First-principles data

formula  case  functional  remark  result
heavily doped SiGe (F-43m) with 3.7% substitution of Si by Sn ([Sn] = 8.7×10²⁰ cm⁻³)  ordered alloy, periodic array of neutral dopants, at the undoped r2SCAN lattice, no spin-orbit coupling  HSE06 on r2SCAN geometries  not checked against measurements  dopant scattering potential for electrons (rms matrix element times cell volume, between states 1.07 Å⁻¹ apart and 0.12 eV from the band edge) 8 eV Å³
crystalline InGaZnO₄ (R3m) at a substitutional Si doping level of 1.4×10²¹/cm³ (In-site fraction 11.1%)  crystal with Ga and Zn in separate layers, periodic array of neutral dopants, at the undoped r2SCAN lattice, no spin-orbit coupling  r2SCAN meta-GGA  not checked against measurements  dopant scattering potential for electrons (rms matrix element times cell volume, between states 0.73 Å⁻¹ apart and 1.51 eV from the band edge) 44 eV Å³
InAs (F-43m) with a substitutional phosphorus concentration of 1.1×10²¹ cm⁻³ (6.25% of the arsenic sublattice)  periodic array of neutral dopants, at the undoped r2SCAN+rVV10 lattice, no spin-orbit coupling  r2SCAN meta-GGA  not checked against measurements  dopant scattering potential for electrons (rms matrix element times cell volume, between states 1.03 Å⁻¹ apart and 1.19 eV from the band edge) 2 eV Å³
InP (F-43m) with a substitutional sulfur concentration of 1.2×10²¹ cm⁻³ (6.25% of the phosphorus sublattice)  periodic array of neutral dopants, at the undoped r2SCAN+rVV10 lattice, no spin-orbit coupling  HSE06 on r2SCAN geometries  not checked against measurements  dopant scattering potential for electrons (rms matrix element times cell volume, between states 1.07 Å⁻¹ apart and 0.81 eV from the band edge) 62 eV Å³
crystalline InGaZnO₄ (R3m) at a substitutional Nb doping level of 1.4×10²¹/cm³ (Zn-site fraction 11.1%)  crystal with Ga and Zn in separate layers, periodic array of neutral dopants, at the undoped r2SCAN lattice, no spin-orbit coupling  HSE06 on r2SCAN geometries  not checked against measurements; its carriers are neither clearly free nor bound  dopant scattering potential for electrons (rms matrix element times cell volume, between states 0.73 Å⁻¹ apart and 1.51 eV from the band edge) 10 eV Å³
heavily doped SiGe (F-43m) with 0.926% substitution of Ge by C ([C] = 2.2×10²⁰ cm⁻³)  ordered alloy, periodic array of neutral dopants, at the undoped r2SCAN lattice, no spin-orbit coupling  r2SCAN meta-GGA  not checked against measurements  dopant scattering potential for electrons (rms matrix element times cell volume, between states 0.38 Å⁻¹ apart and 0.00 eV from the band edge) 75 eV Å³
3C-SiC (space group F-43m) doped with 1.8×10²¹ cm⁻³ Sb occupying 3.7% of the C sites  periodic array of neutral dopants, at the undoped r2SCAN lattice, no spin-orbit coupling  LAK on r2SCAN geometries  not checked against measurements  dopant scattering potential for electrons (rms matrix element times cell volume, between states 0.96 Å⁻¹ apart and 0.89 eV from the band edge) 130 eV Å³
GaN (P63mc) at a doping level of 1.2×10²¹ cm⁻³ (2.78% substitution of Ga by Sn)  periodic array of neutral dopants, at the undoped r2SCAN lattice, no spin-orbit coupling  HSE06 on r2SCAN geometries  not checked against measurements  dopant scattering potential for electrons (rms matrix element times cell volume, between states 0.61 Å⁻¹ apart and 1.21 eV from the band edge) 170 eV Å³
β-phase Ga₂O₃ (C2/m) doped on O sites to Cl/(Cl + O) = 1.11 at.% (6.3×10²⁰ Cl atoms/cm³)  periodic array of neutral dopants, site beside 3 Ga (1 of them tetrahedral), at the undoped r2SCAN lattice, no spin-orbit coupling  LAK on r2SCAN geometries  not checked against measurements  dopant scattering potential for electrons (rms matrix element times cell volume, between states 0.56 Å⁻¹ apart and 0.92 eV from the band edge) 31 eV Å³
Bi-doped Si₃Ge (P-4m2, 6.25% of Ge sites substituted, 7.5×10²⁰ cm⁻³)  ordered alloy, periodic array of neutral dopants, at the undoped r2SCAN lattice, no spin-orbit coupling  HSE06 on r2SCAN geometries  not checked against measurements  dopant scattering potential for electrons (rms matrix element times cell volume, between states 0.57 Å⁻¹ apart and 0.21 eV from the band edge) 52 eV Å³
β-Ga₂O₃ (space group C2/m) doped with 3.2×10²¹ cm⁻³ La (8.33% substitution on the Ga sublattice)  periodic array of neutral dopants, site beside 6 O, at the undoped r2SCAN lattice, no spin-orbit coupling  LAK on r2SCAN geometries  not checked against measurements  dopant scattering potential for electrons (rms matrix element times cell volume, between states 0.87 Å⁻¹ apart and 1.74 eV from the band edge) 35 eV Å³
3C-SiC (space group F-43m) doped with 1.8×10²¹ cm⁻³ Sb occupying 3.7% of the Si sites  periodic array of neutral dopants, at the undoped r2SCAN lattice, no spin-orbit coupling  LAK on r2SCAN geometries  not checked against measurements  dopant scattering potential for electrons (rms matrix element times cell volume, between states 0.96 Å⁻¹ apart and 0.89 eV from the band edge) 7 eV Å³
ZnO (P63mc) with Ti on 2.78% of the Zn sites (1.2×10²¹ cm⁻³)  periodic array of neutral dopants, at the undoped r2SCAN lattice, no spin-orbit coupling  LAK on r2SCAN geometries  not checked against measurements  dopant scattering potential for electrons (rms matrix element times cell volume, between states 0.60 Å⁻¹ apart and 1.05 eV from the band edge) 18 eV Å³
β-Ga2O3 (C2/m) with Sn on 4.17% of the Ga sites (1.6×10²¹ cm⁻³)  periodic array of neutral dopants, site beside 6 O, at the undoped r2SCAN lattice, site symmetry m, no spin-orbit coupling  TASK on r2SCAN geometries  not checked against measurements  dopant scattering potential for electrons (rms matrix element times cell volume, between states 0.67 Å⁻¹ apart and 1.21 eV from the band edge) 94 eV Å³
Ge-site P-doped Si₃Ge (P-4m2, P/(P+Ge) = 3.12%, N_P = 3.8×10²⁰ cm⁻³)  ordered alloy, periodic array of neutral dopants, at the undoped r2SCAN lattice, no spin-orbit coupling  TASK on r2SCAN geometries  not checked against measurements  dopant scattering potential for electrons (rms matrix element times cell volume, between states 0.57 Å⁻¹ apart and 0.21 eV from the band edge) 4 eV Å³
Si (Fd-3m) with Sb on 1.56% of the Si sites (7.7×10²⁰ cm⁻³)  periodic array of neutral dopants, at the undoped r2SCAN lattice, no spin-orbit coupling  LAK on r2SCAN geometries  not checked against measurements  dopant scattering potential for electrons (rms matrix element times cell volume, between states 0.58 Å⁻¹ apart and 0.04 eV from the band edge) 8 eV Å³
hexagonal SiC (4H, P6₃mc) with 1.3×10²¹ Ge atoms/cm³ occupying 2.78% of the Si positions  periodic array of neutral dopants, site beside 4 C (hexagonal), at the undoped r2SCAN lattice, site symmetry 3m, no spin-orbit coupling  r2SCAN meta-GGA  not checked against measurements; another form is close in energy, and other methods may prefer it  dopant scattering potential for electrons (rms matrix element times cell volume, between states 0.79 Å⁻¹ apart and 0.40 eV from the band edge) 6 eV Å³
crystalline InGaZnO₄ (R3m) at a substitutional Ca doping level of 3.1×10²¹/cm³ (Zn-site fraction 25%)  crystal with Ga and Zn in separate layers, periodic array of neutral dopants, at the undoped r2SCAN lattice, no spin-orbit coupling  LAK on r2SCAN geometries  not checked against measurements  dopant scattering potential for electrons (rms matrix element times cell volume, between states 1.12 Å⁻¹ apart and 2.69 eV from the band edge) 29 eV Å³
InAs (F-43m) with Al on 6.25% of the In sites (1.1×10²¹ cm⁻³)  periodic array of neutral dopants, at the undoped r2SCAN+rVV10 lattice, no spin-orbit coupling  r2SCAN meta-GGA  not checked against measurements  dopant scattering potential for electrons (rms matrix element times cell volume, between states 1.03 Å⁻¹ apart and 1.19 eV from the band edge) 16 eV Å³
β-Ga2O3 (C2/m) with Sn on 1.67% of the Ga sites (6.3×10²⁰ cm⁻³)  periodic array of neutral dopants, site beside 6 O, at the undoped r2SCAN lattice, site symmetry m, no spin-orbit coupling  LAK on r2SCAN geometries  not checked against measurements  dopant scattering potential for electrons (rms matrix element times cell volume, between states 0.56 Å⁻¹ apart and 0.92 eV from the band edge) 97 eV Å³
crystalline InGaZnO₄ (R3m) at a substitutional Zr doping level of 1.4×10²¹/cm³ (Zn-site fraction 11.1%)  crystal with Ga and Zn in separate layers, periodic array of neutral dopants, at the undoped r2SCAN lattice, no spin-orbit coupling  TASK on r2SCAN geometries  not checked against measurements  dopant scattering potential for electrons (rms matrix element times cell volume, between states 0.73 Å⁻¹ apart and 1.51 eV from the band edge) 5 eV Å³
heavily doped InAs (F-43m) with 1.56% substitution of In by Sn ([Sn] = 2.8×10²⁰ cm⁻³)  periodic array of neutral dopants, at the undoped r2SCAN+rVV10 lattice, no spin-orbit coupling  r2SCAN meta-GGA  not checked against measurements  dopant scattering potential for electrons (rms matrix element times cell volume, between states 0.45 Å⁻¹ apart and 1.25 eV from the band edge) 160 eV Å³
heavily doped SiGe (F-43m) with 0.926% substitution of Si by Bi ([Bi] = 2.2×10²⁰ cm⁻³)  ordered alloy, periodic array of neutral dopants, at the undoped r2SCAN lattice, no spin-orbit coupling  TASK on r2SCAN geometries  not checked against measurements  dopant scattering potential for electrons (rms matrix element times cell volume, between states 0.38 Å⁻¹ apart and 0.00 eV from the band edge) 94 eV Å³
SnO2 (P42/mnm) with Ta on 2.08% of the Sn sites (5.7×10²⁰ cm⁻³)  periodic array of neutral dopants, at the undoped r2SCAN lattice, no spin-orbit coupling  LAK on r2SCAN geometries  not checked against measurements  dopant scattering potential for electrons (rms matrix element times cell volume, between states 0.57 Å⁻¹ apart and 1.07 eV from the band edge) 44 eV Å³